CuPt-ordered AlAs2Ga by PBEsol -> conduction-band effective mass 0.06 m0
tetragonal Co6NiPt (space group P4/mmm), 1/1 superlattice by HSE06 -> computed bandgap 0.00 eV
NiRuAl3 (space group Cmme), 2 + 2 superlattice by LDA (remark: doubtful: it includes the strain energy of another functional's geometry) -> formation energy from the elements -0.61 eV atom⁻¹
hexagonal Mn3Ni (space group P-6m2) by MACE-MPA-0 (machine-learned potential) -> mean atomic volume 11.1 A^3/atom
orthorhombic CoMn2Ni (space group Cmmm) by r²SCAN (remark: doubtful: it includes the strain energy of another functional's geometry) -> formation energy from the elements 0.24 eV atom⁻¹
tetragonal As2AuBa4Cu (space group P4/nmm), 2/2 superlattice by PBEsol -> formation energy from the elements -0.75 eV atom⁻¹
monoclinic GeP4SiZn2 (space group Pc), 2/2 superlattice by MACE-MPA-0 (machine-learned potential) -> compression modulus 78 GPa
orthorhombic Cu4Ge2S3Se3 (space group Pmm2), 1/1 superlattice by TM (remark: doubtful: it includes the strain energy of another functional's geometry) -> formation energy from the elements -0.22 eV atom⁻¹
hexagonal Al2AsSb (space group P-6m2), 1/1 superlattice by r²SCAN -> formation energy from the elements -0.10 eV atom⁻¹
tetragonal Cd6LaY (space group P4/mmm), 3/3 superlattice by HSE06 -> formation energy from the elements -0.35 eV atom⁻¹
rutile-type zirconia by r2SCAN0 -> computed bandgap 6.39 eV [experiment: ZrO2 (phase not stated): band gap = 5.8 eV (indirect)]
monoclinic GeSnY2 (space group C2/m), 2/2 superlattice by HSE06 -> computed bandgap 0.00 eV
CNbSe2Ta, two-dimensional (2D) nanosheet, bilayer, 180° twist, Se on top of Nb by r2SCAN+rVV10 -> density of states N(E) averaged over approximately EF ± 0.2 eV 0.222 states/eV per atom
monoclinic Br4Cl2Na2Nb (space group C2/m) by PBEsol -> mean atomic volume 27.6 A^3/atom
tetragonal MoV8W (space group P4/m), 1/1 superlattice by MACE-MPA-0 (machine-learned potential) -> mean atomic volume 13.9 A^3/atom
hexagonal aluminum diboride (AlB2) (space group P6/mmm) by LDA -> mean atomic volume 8.2 A^3/atom